With r2SCAN+U, we obtain for CoZnO3 in C2/c a Curie–Weiss temperature of -45 K.
With r²SCAN, we obtain for Al4Ni2LaCa in Amm2 a 400–700 nm absorption cross section per volume of a sphere in water in the small-particle limit of 17 μm²/μm³ and a 700–1350 nm absorption cross section per volume of a sphere in water in the small-particle limit of 6.9 μm²/μm³.
Calculations on Pt3Ag2 in I4/mmm with r²SCAN yield a shortest Ag–Ag bond length of 2.78 Å and a shortest Pt–Pt bond length of 2.78 Å.
Calculations on In5Ba in Cmmm with r²SCAN yield a L* value of 90, a CIELAB red-green coordinate a* of -1, a b* (CIELAB color) of 4 and a CIELAB chroma of 4.